Simulation summary

formula	space group	system	functional	remark	result
Cu2WTe4	I-42m	holes	HSE06 + SOC	-	thermopower S with 1e+18 carriers/cm³ at 600 K 570 μV K⁻¹; thermopower S with 1e+19 carriers/cm³ at 600 K 373 μV K⁻¹; thermopower S with 1e+20 carriers/cm³ at 600 K 192 μV K⁻¹; thermopower S with 1e+21 carriers/cm³ at 600 K 70 μV K⁻¹
Ir3Ge7	Im-3m	holes	HSE06 + SOC	-	thermopower S with 1e+18 carriers/cm³ at 600 K 50 μV K⁻¹; thermopower S with 1e+19 carriers/cm³ at 600 K 51 μV K⁻¹; thermopower S with 1e+20 carriers/cm³ at 600 K 57 μV K⁻¹; thermopower S with 1e+21 carriers/cm³ at 600 K 47 μV K⁻¹
Rb2CuVS4	Fddd, no. 70	holes	HSE06 + SOC	-	thermopower S with 1e+18 carriers/cm³ at 600 K 763 μV K⁻¹; thermopower S with 1e+19 carriers/cm³ at 600 K 565 μV K⁻¹; thermopower S with 1e+20 carriers/cm³ at 600 K 367 μV K⁻¹; thermopower S with 1e+21 carriers/cm³ at 600 K 172 μV K⁻¹
Tl2HgGeTe4	I-42m, no. 121	holes	HSE06 + SOC	-	thermopower S with 1e+18 carriers/cm³ at 600 K -52 μV K⁻¹; thermopower S with 1e+19 carriers/cm³ at 600 K 277 μV K⁻¹; thermopower S with 1e+20 carriers/cm³ at 600 K 130 μV K⁻¹; thermopower S with 1e+21 carriers/cm³ at 600 K 64 μV K⁻¹
Sr2SeS	P4/mmm, no. 123	negative charge carriers (e⁻)	HSE06 + SOC	-	thermopower S with 1e+18 carriers/cm³ at 600 K -580 μV K⁻¹; thermopower S with 1e+19 carriers/cm³ at 600 K -382 μV K⁻¹; thermopower S with 1e+20 carriers/cm³ at 600 K -194 μV K⁻¹; thermopower S with 1e+21 carriers/cm³ at 600 K -59 μV K⁻¹
Mg3Se2S	Cc, no. 9	negative charge carriers (e⁻)	HSE06 + SOC	-	thermopower S with 1e+18 carriers/cm³ at 600 K -394 μV K⁻¹; thermopower S with 1e+19 carriers/cm³ at 600 K -204 μV K⁻¹; thermopower S with 1e+20 carriers/cm³ at 600 K -73 μV K⁻¹
boron nitride	P6_3/mmc, no. 194	holes	r2SCAN + SOC	-	thermopower S with 1e+18 carriers/cm³ at 600 K 637 μV K⁻¹; thermopower S with 1e+19 carriers/cm³ at 600 K 439 μV K⁻¹; thermopower S with 1e+20 carriers/cm³ at 600 K 246 μV K⁻¹; thermopower S with 1e+21 carriers/cm³ at 600 K 91 μV K⁻¹
MgCdTe2	R3m	electrons	HSE06 + SOC	-	thermopower S with 1e+18 carriers/cm³ at 600 K -336 μV K⁻¹; thermopower S with 1e+19 carriers/cm³ at 600 K -156 μV K⁻¹; thermopower S with 1e+20 carriers/cm³ at 600 K -48 μV K⁻¹
PrRhGe3	I4mm, no. 107	negative charge carriers (e⁻)	HSE06 hybrid DFT	-	thermopower S with 1e+18 carriers/cm³ at 600 K 0 μV K⁻¹; thermopower S with 1e+19 carriers/cm³ at 600 K 0 μV K⁻¹; thermopower S with 1e+20 carriers/cm³ at 600 K 0 μV K⁻¹; thermopower S with 1e+21 carriers/cm³ at 600 K 0 μV K⁻¹
Ga2SnTe	I-42d, no. 122	holes	HSE06 + SOC	-	thermopower S with 1e+18 carriers/cm³ at 600 K 512 μV K⁻¹; thermopower S with 1e+19 carriers/cm³ at 600 K 321 μV K⁻¹; thermopower S with 1e+20 carriers/cm³ at 600 K 151 μV K⁻¹; thermopower S with 1e+21 carriers/cm³ at 600 K 63 μV K⁻¹
brannerite-type magnesium metavanadate	-	negative charge carriers (e⁻)	HSE06 + SOC	-	thermopower S with 1e+18 carriers/cm³ at 600 K -837 μV K⁻¹; thermopower S with 1e+19 carriers/cm³ at 600 K -639 μV K⁻¹; thermopower S with 1e+20 carriers/cm³ at 600 K -441 μV K⁻¹; thermopower S with 1e+21 carriers/cm³ at 600 K -246 μV K⁻¹
CdZnSe2	P3m1, no. 156	holes	r2SCAN + SOC	-	thermopower S with 1e+18 carriers/cm³ at 600 K 577 μV K⁻¹; thermopower S with 1e+19 carriers/cm³ at 600 K 382 μV K⁻¹; thermopower S with 1e+20 carriers/cm³ at 600 K 212 μV K⁻¹; thermopower S with 1e+21 carriers/cm³ at 600 K 87 μV K⁻¹
C20H12FeN8Pt	P-1, no. 2	negative charge carriers (e⁻)	r2SCAN + SOC	The undoped crystal's own electrons and holes change the coefficient by 10 μV/K or more up to 10¹⁸ per cm³ at 900 K, and the second set's often at heavier doping and lower temperature too. Those values hang on the gap, and on giving electrons and holes the same relaxation time. r2SCAN usually makes a gap too narrow. HSE06 gives these bands a gap of 2.79 eV; The electrons are so heavy that they may hop rather than move in bands, which the calculation assumes	thermopower S with 1e+18 carriers/cm³ at 600 K -738 μV K⁻¹; thermopower S with 1e+19 carriers/cm³ at 600 K -539 μV K⁻¹; thermopower S with 1e+20 carriers/cm³ at 600 K -339 μV K⁻¹; thermopower S with 1e+21 carriers/cm³ at 600 K -123 μV K⁻¹
DyRh3Si2	P6/mmm, no. 191	holes	r2SCAN + SOC	The undoped crystal's own electrons and holes change the coefficient by 10 μV/K or more up to 10²¹ per cm³ at 300 K, up to 10²¹ at 600 K and up to 10²¹ at 900 K, and the second set's often at heavier doping and lower temperature too. Those values, of which some even have their sign reversed, hang on the overlap, and on giving electrons and holes the same relaxation time	thermopower S with 1e+18 carriers/cm³ at 600 K -5 μV K⁻¹; thermopower S with 1e+19 carriers/cm³ at 600 K -5 μV K⁻¹; thermopower S with 1e+20 carriers/cm³ at 600 K -4 μV K⁻¹; thermopower S with 1e+21 carriers/cm³ at 600 K -1 μV K⁻¹
CsMgH3	R-3m, no. 166	negative charge carriers (e⁻)	HSE06 + SOC	-	thermopower S with 1e+18 carriers/cm³ at 600 K -459 μV K⁻¹; thermopower S with 1e+19 carriers/cm³ at 600 K -265 μV K⁻¹; thermopower S with 1e+20 carriers/cm³ at 600 K -100 μV K⁻¹
cesium silver antimony chloride double perovskite	Fm-3m, no. 225	holes	HSE06 + SOC	-	thermopower S with 1e+18 carriers/cm³ at 600 K 608 μV K⁻¹; thermopower S with 1e+19 carriers/cm³ at 600 K 411 μV K⁻¹; thermopower S with 1e+20 carriers/cm³ at 600 K 221 μV K⁻¹; thermopower S with 1e+21 carriers/cm³ at 600 K 58 μV K⁻¹